crystal	space group	theory	bulk modulus [GPa]
LiCaP	P63/mmc	MACE-MPA-0 (machine-learned potential)	46
Al7P2As3Sb2	R3m	PBEsol	69
Ca2RuGaN	P4/mmm	PET-OMat-S (machine-learned potential)	80
NaCsTe	No. 187	HSE06	14
CdZnHgSe3	No. 9	Stillinger-Weber (force field)	57
BaCsCO3F	No. 187	PBEsol	42
HfBaSb2	No. 166	SevenNet-0 (machine-learned potential)	50
NbTaN2	No. 36	PBEsol	351
ZnAu2Mg3	No. 123	PET-OMAD-S (machine-learned potential)	73
Cu3La4Ge	No. 25	MACE-MPA-0 (machine-learned potential)	42
Cd6S5Se	No. 157	SevenNet-0 (machine-learned potential)	50
PNO2F6	Cmmm	SevenNet-0+D3(BJ) (machine-learned potential)	26
MnCo5Pd2	I4/mmm	MACE-MPA-0 (machine-learned potential)	164
PtRhIn2	P4/mmm	PBEsol	170
Lu4HfZrN6	C2/m	PBEsol	217
SnHgCs2Te4	No. 121	PET-OMAD-S (machine-learned potential)	15